DFT results

orthorhombic Ir5RuY6 [Immm, No. 71]
functional: r2SCAN
resistivity × MFP, worst axis: 19.7 ×10⁻¹⁶ Ω m²

La2Pd4AlSi3 [P-4m2]
functional: r2SCAN
resistivity × MFP, worst axis: 39.8 ×10⁻¹⁶ Ω m²